| Formula | Symmetry | System | Method | Remark | Vertical emission energy if radiative (electron capture at charge +1) [eV] | Vertical photoionization energy (electron release from charge 0) [eV] | Vertical emission energy if radiative (hole capture at charge 0) [eV] | Vertical photoionization energy (hole release from charge +1) [eV] |
|---|---|---|---|---|---|---|---|---|
| alpha-quartz SiO$_{2}$ | #154 | substitutional Al impurity at the Si site adjacent to the O vacancy, total magnetic moment 0 μB for q = +1 and 1 μB for q = 0, metastable configuration at q = +1 | DD-r2SCAN | it has rearranged away from the named sites; one charge is never the lowest (negative U); such values missed their lab check | 2.10 | 8.42 | 2.16 | 8.48 |